Calculated properties

r2SCAN+rVV10 run on α-In2Se3-type monolayer In2SSe2 (S-In-Se-In-Se, bottom to top), fixed-lattice homogeneous reversal starting from fourfold metal below and sixfold above, s the path length over all atoms, polar form whose fourfold metal lies below (remark: not checked against measurements) finished: middle anion height relative to the mean metal height, up positive, at s = 0.38 Å = 0.39 Å, middle anion height relative to the mean metal height, up positive, at s = 0.77 Å = 0.36 Å, middle anion height relative to the mean metal height, up positive, at s = 1.15 Å = 0.30 Å, middle anion height relative to the mean metal height, up positive, at s = 1.54 Å = 0.22 Å, middle anion height relative to the mean metal height, up positive, at s = 1.92 Å = 0.13 Å, middle anion height relative to the mean metal height, up positive, at s = 2.3 Å = 0.05 Å